Computed values

hydroxylated monoclinic HfO2(001) surface (7.6 bridging OH/nm²), F atom (in C4HF6; bonded to C; F-C 1.36 Å; one of 3 alike) of reacted hexafluorobutadiene (turned into C4HF6 (with H from the slab, on Hf and O)), coverage 0.95 per nm²
functional: r2SCAN on r2SCAN+rVV10 geometries
remark: other products may be lower
ground-state q_Bader(F): -0.67 e
Bader charge on F in the core-hole state, including the charge of the hole: 0.06 e
adsorbate's uptake of Bader electrons in response to core ionisation (overstates the charge transfer): 0.20
range of initial-state F 1s core-level shifts among like atoms (max − min): 0.09 eV